First-principles data

Formula & Case & Functional & Remark & Hirshfeld charge on Rh in the product [e] \\
\hline
oxidative addition reaction Rh(Me-amd)(CO)(g) + PH₃(g) → RhH(Me-amd)(PH₂)(CO)(g) & Me-amd: N,N'-dimethylacetamidinate & ωB97X-D3(BJ) & the bond is only partly broken in the product & 0.23 \\